At the LDA level, Ga/Ta co-substituted Pca2₁ ZrO2 (Ga on 3.12% of cation sites, Ta on 3.12% of cation sites) (stress-free, one quasi-random Zr30GaTaO64 cell, uniform polarization reversal with oxygen crossing the cation planes, through Pbcm) (remark: the same calculation in r2SCAN+rVV10 missed its lab check; real films switch at far lower fields) shows an ideal coercive field from the steepest point of the switching energy profile, forward of 13.1 MV/cm and an ideal coercive field from the steepest point of the switching energy profile, backward of 12.9 MV/cm.
According to B2GP-PLYP-D3(BJ)//ωB97X-D3(BJ), the gas-phase dissociative electron attachment e⁻ + Ti(NMe2)2(OH)2 → Ti(NMe2)2(OH)⁻ + OH (remark: not checked against measurements; a ground state's spin is unsure) has a thermochemical threshold Eth(0 K) of 5.10 eV.